Computed values

Compound & Case & Method & Remark & Result \\
\hline
one Re atom on a free-standing 1H-MoTe$_{2}$ sheet with an O impurity on one Te site of the upper surface & where it lands from below & r2SCAN+rVV10 & this method missed its lab check & height above the mid-plane of the sheet -1.32 Å \\
one P atom on free-standing 1H-MoS$_{2}$ monolayer doped with one O on an upper-face S site & where it lands from below & r2SCAN+rVV10 & - & height above the sheet's mid-plane -3.69 Å; Bader effective charge of P 0.41 e; magnetic moment in the PAW sphere of P 0.35 μ_B; nearest-neighbor distance from guest P to sheet S 1.99 Å; displacement of the most displaced sheet atom 0.05 Å; total spin magnetic moment 1 μ_B \\